compound, system, theory, remark, result
Si3H8 adsorbed on the Si-terminated NbSi2(10-12) surface pre-covered by 16.3 F nm⁻², in-plane cell area 1.53 nm², optB88-vdW//rev-vdW-DF2, the same calculation in rev-vdW-DF2 missed its lab check on clean surfaces; the surface itself rearranges; the layer rearranges into a lower form than its reference; it may split as it lands; the layer has a lower arrangement that the search missed; may include a further rebuilding of the surface, "adsorption energy, with more negative values meaning stronger binding -0.69 eV"
"CF2 adsorbed on GaN(10-10), with one F on each top Ga and one H on each top N", "coverage 1.01 per nm², intact", HSE06-D3//r2SCAN+rVV10, "not checked against measurements; at best metastable, as a reacted form is lower in r2SCAN+rVV10; a bond of the surface opens", Ead (negative values indicate attraction to the surface) -1.02 eV
atomic I adsorbed on Si-terminated tetragonal WSi2(112) precovered with 14.5 O per nm², 1.24 nm² cell, rev-vdW-DF2, this method missed its lab check on clean surfaces; the surface itself rearranges; the layer rearranges into a lower form than its reference; may include a further rebuilding of the surface, "adsorption energy, with more negative values meaning stronger binding -1.80 eV; adsorption energy difference from the bare surface (positive if weaker) 0.95 eV"
H2 on an a-HfO2 slab with a surface density of 6.7 F per nm², associative (non-dissociative) adsorption at 0.84 nm⁻², r2SCAN+rVV10, "not checked against measurements; one small patch, and a learned potential made the glass; the surface is metastable, as it has a lower form", Ead (negative values indicate attraction to the surface) -0.21 eV
SiH3Cl on Ni/Si-terminated NiSi(111) with preadsorbed acac (1.9 nm⁻²), "1.54 nm² cell, acac: acetylacetonate", RPBE//rev-vdW-DF2, the same calculation in rev-vdW-DF2 missed its lab check on clean surfaces, "adsorption energy, with more negative values meaning stronger binding 0.23 eV"
"RuH2(PF3)4 on C2H5-covered, Al-terminated RuAl(100) (C2H5 coverage 4.3 nm⁻²)", in-plane cell area 1.61 nm², RPBE//rev-vdW-DF2, "the same calculation in rev-vdW-DF2 missed its lab check on clean surfaces; an adsorbed state may be short-lived; only a state on top of the layer, and a chemisorbed one may have been missed", "adsorption energy, with more negative values meaning stronger binding 0.33 eV"
Si2Cl6 on Si-terminated IrSi(011) (cell axes b < a < c) pre-covered with 5.1 F/nm², in-plane cell area 1.57 nm², RPBE//rev-vdW-DF2, the same calculation in rev-vdW-DF2 missed its lab check on clean surfaces, "adsorption energy, with more negative values meaning stronger binding 0.67 eV; adsorption energy difference from the bare surface (positive if weaker) 0.27 eV"
Si2H6 on the (101) face of fluorinated anatase TiO2 with 5.2 terminal F and 5.2 bridging F per nm², associative (non-dissociative) adsorption at 0.86 nm⁻², HSE06-D3//r2SCAN+rVV10, "not checked against measurements; at best metastable, as a reacted form is lower in r2SCAN+rVV10", Ead (negative values indicate attraction to the surface) -0.41 eV
MoO2I2 adsorbed on Mo(110) precovered with 3.6 C2H5 per nm², 1.12 nm² cell, optB88-vdW//rev-vdW-DF2, the same calculation in rev-vdW-DF2 missed its lab check on clean surfaces, "adsorption energy, with more negative values meaning stronger binding -5.26 eV"
C2H6 on fluorinated rutile SnO2(110) (4.7 terminal F and 4.7 bridging F per nm²), associative (non-dissociative) adsorption at 0.78 nm⁻², ωB97M-V//r2SCAN+rVV10, not checked against measurements; depends on the slab's thickness, Ead (negative values indicate attraction to the surface) -0.24 eV
"1,3-CHD/Rh(100)", "chd: 1,3-cyclohexadiene", r2SCAN+rVV10//rev-vdW-DF2, the same calculation in rev-vdW-DF2 missed its lab check, "adsorption energy, with more negative values meaning stronger binding -3.12 eV; formation energy with CH4(g) and H2(g) as reference states 4.28 eV"
TiCpCl3 adsorbed on Al-terminated γ-TiAl(110) precovered with 17.5 Al per nm², in-plane cell area 1.37 nm², r2SCAN+rVV10//rev-vdW-DF2, the same calculation in rev-vdW-DF2 missed its lab check on clean surfaces; the energy of spin polarization is rev-vdW-DF2's; an adsorbed state may be short-lived; the slab's lower magnetic state isn't used, "adsorption energy, with more negative values meaning stronger binding -1.28 eV"
SiMe3Cl adsorbed on α-cristobalite SiO2(101) with 4.9 OCH3 per nm², associative (non-dissociative) adsorption at 0.61 nm⁻², HSE06-D3//r2SCAN+rVV10, "not checked against measurements; distant slab atoms move, so it may depend on the cell's size", Ead (negative values indicate attraction to the surface) -0.44 eV
AlH2Cl adsorbed on Al/Cu-terminated η2-CuAl(001) (axes b < c < a), -, RPBE//rev-vdW-DF2, the same calculation in rev-vdW-DF2 missed its lab check, "adsorption energy, with more negative values meaning stronger binding -1.63 eV; formation energy with Al(s), HCl(g) and H2(g) as reference states -1.83 eV"
CH3CH(CH3)OH on CH2CHCH2-precovered Ir(111) (2.9 CH2CHCH2/nm²), in-plane cell area 1.03 nm², r2SCAN+rVV10//rev-vdW-DF2, "the same calculation in rev-vdW-DF2 missed its lab check on clean surfaces; the layer rearranges into a higher form than its reference, and a lower one may exist", "adsorption energy, with more negative values meaning stronger binding -0.72 eV; adsorption energy difference from the bare surface (positive if weaker) 0.37 eV"
SiH3N(CH3)2 adsorbed on Co/Si-terminated CoSi(100) precovered with 3.4 CO per nm², 1.17 nm² cell, optB88-vdW//rev-vdW-DF2, the same calculation in rev-vdW-DF2 missed its lab check on clean surfaces; an adsorbed state may be short-lived; it may split as it lands, "adsorption energy, with more negative values meaning stronger binding -2.21 eV"
"Ta(NtBu)(NEt2)3 adsorbed on Si(100)-(2×1), with one F on each dimer atom", associative (non-dissociative) adsorption at 0.42 nm⁻², r2SCAN+rVV10, "not checked against measurements; at best metastable, as a reacted form is lower in r2SCAN+rVV10", Ead (negative values indicate attraction to the surface) -1.01 eV
"atomic N adsorbed on bare Ge(111), with adatoms and rest atoms (2×2)", coverage 0.60 per nm², ωB97M-V//r2SCAN+rVV10, the same calculation in r2SCAN+rVV10 missed its lab check; a bond of the surface opens, Ead (negative values indicate attraction to the surface) -4.04 eV; adsorption energy relative to ½ N2 0.96 eV
HF adsorbed on Si-terminated Mo3Si(110) precovered with 14.8 F per nm², 1.35 nm² cell, rev-vdW-DF2, this method missed its lab check on clean surfaces; the surface itself rearranges; the layer rearranges into a lower form than its reference; may include a further rebuilding of the surface, "adsorption energy, with more negative values meaning stronger binding -0.22 eV; adsorption energy difference from the bare surface (positive if weaker) 0.02 eV"
"CoCp2 adsorbed on fluorinated monoclinic ZrO2(-111), with 18.0 F per nm²", associative (non-dissociative) adsorption at 0.75 nm⁻², RPBE-D3//r2SCAN+rVV10, "not checked against measurements; the gap nearly closes, so it's sensitive to the cell and method; the surface is metastable, as it has a lower form; a bond of the surface opens", Ead (negative values indicate attraction to the surface) -1.45 eV
MgCp2 adsorbed on bare β-Ga2O3(010), associative (non-dissociative) adsorption at 0.73 nm⁻², ωB97M-V//r2SCAN+rVV10, "not checked against measurements; partly dissociated, with a bond stretched by over 18%; the surface is metastable, as it has a lower form; a bond of the surface opens", Ead (negative values indicate attraction to the surface) -4.23 eV
Ti(C6H6)2 adsorbed on Si-terminated C54-TiSi2(111) precovered with 1.7 C6H6 per nm², 1.82 nm² cell, r2SCAN+rVV10//rev-vdW-DF2, the same calculation in rev-vdW-DF2 missed its lab check on clean surfaces, "adsorption energy, with more negative values meaning stronger binding -1.22 eV"
N2O adsorbed on the Ru(0001) surface with 1.9 preadsorbed Cp ligands per nm², in-plane cell area 1.59 nm², r2SCAN+rVV10//rev-vdW-DF2, the same calculation in rev-vdW-DF2 missed its lab check on clean surfaces, "adsorption energy, with more negative values meaning stronger binding -1.73 eV"
Al(C2H5)2(acac) adsorbed on Al-terminated Ni2Al3(10-11), acac: acetylacetonate, RPBE//rev-vdW-DF2, the same calculation in rev-vdW-DF2 missed its lab check, "adsorption energy, with more negative values meaning stronger binding -0.80 eV; formation energy ΔEf with respect to solid aluminum and gaseous CH4, H2O and H2 6.92 eV"
Mo(CO)6 adsorbed on fluorinated bixbyite In2O3(111) with 3.4 bridging F per nm², associative (non-dissociative) adsorption at 0.56 nm⁻², rev-vdW-DF2//r2SCAN+rVV10, not checked against measurements, Ead (negative values indicate attraction to the surface) -0.46 eV
AlCl3 on Al/Ni-terminated NiAl(110) in the presence of preadsorbed PF3 (3.2 × 10¹⁴ cm⁻²), in-plane cell area 0.94 nm², rev-vdW-DF2, this method missed its lab check on clean surfaces, "adsorption energy, with more negative values meaning stronger binding -1.33 eV; adsorption energy difference from the bare surface (positive if weaker) 0.36 eV"
"C2H4 on θ-CuAl2(101), Al/Cu termination", -, optB88-vdW//rev-vdW-DF2, the same calculation in rev-vdW-DF2 missed its lab check, "adsorption energy, with more negative values meaning stronger binding -0.55 eV; formation energy with CH4(g) and H2(g) as reference states 1.76 eV"
"Ta(NMe2)5 adsorbed on fluorinated bixbyite Y2O3(111), with 3.1 bridging F per nm²", associative (non-dissociative) adsorption at 0.52 nm⁻², HSE06-D3//r2SCAN+rVV10, not checked against measurements, Ead (negative values indicate attraction to the surface) -1.66 eV
ZnEt2 adsorbed on β-Si3N4(10-10) with 4.5 NH2 and 4.5 NH per nm², associative (non-dissociative) adsorption at 0.76 nm⁻², ωB97M-V//r2SCAN+rVV10, not checked against measurements, Ead (negative values indicate attraction to the surface) -1.15 eV
EtOH adsorbate on bare GaP(110), associative (non-dissociative) adsorption at 0.80 nm⁻², rev-vdW-DF2//r2SCAN+rVV10, the same calculation in r2SCAN+rVV10 missed its lab check, Ead (negative values indicate attraction to the surface) -1.03 eV
"atomic N adsorbed on bare tetragonal SrTiO3(001), SrO-ended", coverage of 0.83 nm⁻², RPBE-D3//r2SCAN+rVV10, not checked against measurements; the real surface's reconstruction is left out; a bond of the surface opens, Ead (negative values indicate attraction to the surface) -2.46 eV; adsorption energy relative to ½ N2 2.60 eV
atomic I coadsorbed with a pre-existing Br adlayer (7.9 atoms nm⁻²) on Si-terminated TaSi2(10-12), in-plane cell area 1.53 nm², rev-vdW-DF2, "this method missed its lab check on clean surfaces; the surface itself rearranges; the layer rearranges into a higher form than its reference, and a lower one may exist; an adsorbed state may be short-lived; the layer has a lower arrangement that the search missed; may include a further rebuilding of the surface", "adsorption energy, with more negative values meaning stronger binding -1.72 eV; adsorption energy difference from the bare surface (positive if weaker) 1.06 eV"